surface-hydroxylated m-HfO2(-111) (2.3 OH_t and 2.3 OH_br per nm²), Hf atom (bonded to 12 C) of intact adsorbed HfCp2Me2, coverage 0.76 per nm² | r²SCAN ΔSCF on r²SCAN+rVV10 geometries (remark: its lab check passed, but had no case like this; less sure for a transition metal in a compound) | Hf 4f7/2 CLS relative to the substrate component -0.32 eV | Hf 4f7/2 initial-state shift vs. the substrate line -0.16 eV | final-state (screening) contribution to the Hf 4f7/2 binding energy shift from the substrate line -0.16 eV